Simulation summary

When BiBaAs$_{2}$ (space group C2/m, no. 12) is calculated with r²SCAN+rVV10, the mean atomic volume is 31 Å³/atom.
When the (111) surface of antifluorite Mg2Ge (space group Fm-3m) is calculated with r²SCAN+rVV10, the semilocal ionisation potential IP = E$_{vac}$ − E$_{V}$ is 3.27 eV and the E$_{vac}$ − E$_{CBM}$ (semilocal DFT) is 2.87 eV.